compound; case; functional; remark; result
clean W(110); "reaction MoOCl4 → MoOCl3* + Cl* at a full inhibitor layer of aniline (bound by aniline → C6H6N* + ½ H2; 2.7 per nm²), less one molecule per cell,, 1.48 nm² cell, gas at 10 Pa"; transition-state theory on optB88-vdW//r2SCAN+rVV10; "not checked against measurements; from a constrained structure, not a true saddle; with estimated vibrations"; "Arrhenius activation energy of the reaction from the adsorbed state (400 °C) 0.55 eV; log10 of the rate constant of the reaction from the adsorbed state in s⁻¹ (400 °C) 9.1; log10 of the reverse rate constant in s⁻¹ (400 °C) 10.0; log10 of the forward rate per site in s⁻¹, ignoring the reverse reaction (400 °C) 4.1"
amorphous SiO2 with 4.1 OH per 100 Å² of surface; "reaction O-[C3H9Si]* + CoCp(CO)2 → O-Co(CO)2* + [C3H9Si]C5H5 (CoCp(CO)2 = dicarbonyl(cyclopentadienyl)cobalt) at a full inhibitor layer of (dimethylamino)trimethylsilane (bound by SiMe3(NMe2) + H* → SiC3H9* + C2H7N; 2.8 per nm²), less one molecule per cell,, 1.45 nm² cell, gas at 10 Pa"; transition-state theory on HSE06-D3(BJ)//r2SCAN+rVV10; "not checked against measurements; from a constrained structure, not a true saddle; one patch of a glass that a learned potential made; the slab has a lower form; with estimated vibrations"; log10 of the rate constant of the reaction from the adsorbed state in s⁻¹ (250 °C) -29.1